Computed values

| Formula | System | Theory | Remark | Result |
|---|---|---|---|---|
| t-phase Hf0.5Zr0.5O2 (P42/nmc) with 3.12% Ba (cation-site basis) and 1.56% compensating O vacancies (O-site basis) | clamped to the polar phase's (111) plane at 0% biaxial strain, in its own lowest orientation, one quasi-random Zr16Hf15BaO63 cell | r²SCAN | the same calculation in r2SCAN+rVV10 missed its lab check; the tetragonal cell is distorted, and is tetragonal only on average | total energy difference with respect to the Pca2_1 ferroelectric film 43.0 meV per formula unit |
| one V atom on free-standing single-layer 1H-MoS2 with a lone substitutional Re on one Mo position | - | r2SCAN+rVV10 | not checked against measurements; a trap on the path costs more to leave; assumes that the spin changes freely | through-sheet diffusion barrier from where the atom lands 1.18 eV |